the reaction Mo((CH3)3CN)2(N(CH3)2)2* → Mo(CH3C(CH2)(CH3)N)((CH3)3CN)(N(CH3)2)2* + H* on Mo(110) precovered with 3.4 C2H5 per nm² (slab cell with a surface area of 1.75 nm²) was studied in RPBE//rev-vdW-DF2 (remark: the layer rearranges into a higher form than its reference, and a lower one may exist; the reactant is unbound in this method, so this means little), where its Ea from the adsorbed reactant equals 0.98 eV.
the reaction C2* → 2 C* on Ru(0001) precovered with 11.8 F per nm² (1.02 nm² cell) was studied in rev-vdW-DF2 (remark: this method missed its lab check on clean surfaces' barriers; the layer rearranges into a higher form than its reference, and a lower one may exist; the barrier may be too high, as the path starts above the reactants' lowest state), where its Ea from the adsorbed reactant equals 1.88 eV.